First-principles data

1. near-interface O vacancy in a-Al$_{2}$O$_{3}$/β-Ga$_{2}$O$_{3}$(-201), 1.4 Å into the a-Al$_{2}$O$_{3}$ from interface 1: HSE06 (remark: one site in one model; a metastable level; a lower structure may be missing; this method missed its lab check) transition level above valence band of β-Ga2O3 (+2/+1) 4.17 eV